Simulation summary

| crystal | system | functional | Bader effective charge of an individual La atom at a distance of 3.8 Å from the defect center [e] | Bader effective charge of an individual O atom at a distance of 4.0 Å from the defect center [e] | q_Bader(La) averaged over 2 atoms 4.1 Å from the defect center [e] | q_Bader(O) averaged over 2 atoms 4.3 Å from the defect center [e] | Bader effective charge of an individual O atom at a distance of 5.6 Å from the defect center [e] | Bader effective charge of an individual La atom at a distance of 6.3 Å from the defect center [e] |
|---|---|---|---|---|---|---|---|---|
| A-lanthanum(III) oxide | nitrogen–vacancy defect pair (N(O)–V(O)), charge +1, on the O site with 4 La at 2.37 to 2.45 Å and the O site with 6 La at 2.73 Å | r2SCAN | 2.06 | -1.38 | 2.06 | -1.43 | -1.42 | 2.09 |